First-principles data

When tetragonal RbLiMnSe2 (I-4m2) is calculated with r2SCAN+rVV10, the net moment is 0.00 μB per atom.
We ran r2SCAN meta-GGA on tetragonal Mn4CoIrSi2 (P-4m2) and found that its net moment is 0.62 μB per atom.
We ran r2SCAN meta-GGA on orthorhombic MoFeSi (Pnma) and found that its net moment is 0.00 μB per atom.
When LiCdRuF6 (P-31c) is calculated with r2SCAN meta-GGA, the net moment is 0.11 μB per atom.
We ran r2SCAN+rVV10 on Ba2NiSb2 (Ibam) and found that its net moment is 0.00 μB per atom.
We ran r2SCAN+U on trigonal LaFeIrO6 (P312) and found that its net moment is 0.00 μB per atom.
We ran r2SCAN+rVV10 on monoclinic NaAg2IrCl8 (P2/m) and found that its net moment is 0.16 μB per atom.
We ran r2SCAN meta-GGA on monoclinic Ca8Zn2P (C2/m) and found that its net moment is 0.08 μB per atom.
We ran r2SCAN meta-GGA on hexagonal CeAuCd (P-62m) and found that its net moment is 0.40 μB per atom.
When orthorhombic CrRh3Pt2 (Cmmm) is calculated with r2SCAN meta-GGA, the net moment is 0.00 μB per atom.
When orthorhombic MnAmSe3 (Cmcm) is calculated with r2SCAN meta-GGA, the net moment is 2.00 μB per atom.
When Cs3U2O7 (Cmcm) is calculated with r2SCAN+U, the net moment is 0.08 μB per atom.
We ran r2SCAN+rVV10 on monoclinic Nb2Se3 (P2_1/m) and found that its net moment is 0.02 μB per atom.
When monoclinic SrNb(PO4)2 (C2/m) is calculated with r2SCAN meta-GGA, the net moment is 0.00 μB per atom.
We ran r2SCAN+rVV10 on monoclinic Cs2Br5Cl12 (C2/m) and found that its net moment is 0.00 μB per atom.
When monoclinic AgRuVO6 (C2/c) is calculated with r2SCAN meta-GGA, the net moment is 0.00 μB per atom.
We ran r2SCAN meta-GGA on Zr6MnIr5 (Cmmm) and found that its net moment is 0.00 μB per atom.
We ran r2SCAN+rVV10 on cubic Fr2AgPuBr6 (Fm-3m) and found that its net moment is 0.50 μB per atom.
We ran r2SCAN meta-GGA on tetragonal La5SnSi2 (I4/mcm) and found that its net moment is 0.14 μB per atom.
We ran r2SCAN+U on Mn2PaO6 (I4/mmm) and found that its net moment is 0.00 μB per atom.
When Fe2Co3Al (Cmmm) is calculated with r2SCAN meta-GGA, the net moment is 1.67 μB per atom.
When monoclinic TlNpI6 (C2/m) is calculated with r2SCAN+rVV10, the net moment is 0.00 μB per atom.
When tetragonal Ti5Ir4In (P4/mmm) is calculated with r2SCAN meta-GGA, the net moment is 0.02 μB per atom.
When tetragonal La2Y4Ge3O2 (I4/mmm) is calculated with r2SCAN meta-GGA, the net moment is 0.12 μB per atom.